wurtzite GaN in P63mc, Zn on Ga's site, charge 0, spin 1/2, about Cs symmetry, nucleus: Ga with 4 N at 1.93 to 1.95 Å, 1.95 Å from the atom with the most spin by PBEsol on HSE06 geometries -> C_Q(⁶⁹Ga) 4.08 MHz, integrated spin magnetization in the atom's Voronoi volume 0.000 electrons
beta-Ga2O3 in C2/m, Ge on Ga's site next to a vacancy of Ga, charge -1, spin 1/2, on the Ga site with 4 O at a mean 1.84 Å and the Ga site with 4 O at a mean 1.84 Å, about Cs symmetry, nucleus: Ga with 6 O at 1.91 to 2.05 Å, 2.05 Å from the atom with the most spin, mean of 2 alike by HSE06 (remark: this charge is never the stable one) -> C_Q(⁶⁹Ga) 11.7 MHz, EFG asymmetry parameter η 0.48, integrated spin magnetization in the atom's Voronoi volume -0.005 electrons, PAW-sphere s spin population of the atom -0.005 electrons, atomic p spin population ρ_p (PAW sphere) -0.005 electrons, d-projected spin magnetization within the atom's PAW sphere 0.003 electrons